Calculated properties

Crystal  Theory  Remark  Thermodynamic threshold (T = 0 K) [eV]
reaction BCl2(PH3)(g) + e⁻ → BCl(PH3)⁻(g, rearranged) + Cl(g)  CCSD(T)//ωB97X-D3(BJ)  not checked against measurements  1.12
electron-impact ion-pair formation from gas-phase CoClBr2 giving CoClBr⁺ and Br⁻  CCSD(T)//ωB97X-D3(BJ)  not checked against measurements; some of this molecule's thresholds have a large triples correction  8.58
gas-phase Ru(CO)2(PH3)⁺ production via e⁻ + Ru(CO)3(PH3) → Ru(CO)2(PH3)⁺ + CO + 2e⁻  ωB97M-V//ωB97X-D3(BJ)  not checked against measurements; far from the other functionals  8.24
gas-phase ion-pair formation e⁻ + TiCp2Cl → TiCpCl⁺ + Cp⁻ + e⁻  r2SCAN-D4//ωB97X-D3(BJ)  not checked against measurements  8.65